Calculated properties

RPBE run on CrB-type YSi (remark: not checked against measurements) finished: electron-phonon coupling constant λ = 0.255, transport electron-phonon coupling constant λ_tr (along a) = 0.281, transport electron-phonon coupling constant λ_tr (along b) = 0.266, transport electron-phonon coupling constant λ_tr (along c) = 0.315, logarithmic average phonon energy ω_log = 21.6 meV
rev-vdW-DF2 run on single antimony atom substituted into the copper lattice 2.5 Å beneath the (110) face (remark: this method missed its lab check on pure metals) finished: substitution energy (Sb taken from gaseous SbH3 minus 3/2 H2, Cu returned to solid Cu) = -0.70 eV, segregation energy (from the like site 3.7 Å deep, negative if this site is favored) = 0.06 eV